| compound | symmetry | case | method | cutoff frequency for 50% of the phonon heat transport in 100 nm grains [1/cm] | cutoff frequency for 90% of the phonon heat transport in 100 nm grains [1/cm] |
|---|---|---|---|---|---|
| Y2BiIrO8 | Cmmm | at 600 K | r2SCAN meta-GGA | 78 | 212 |
| Cu2BeSiTe4 | #121 | at 600 kelvin | r2SCAN+rVV10 | 52 | 91 |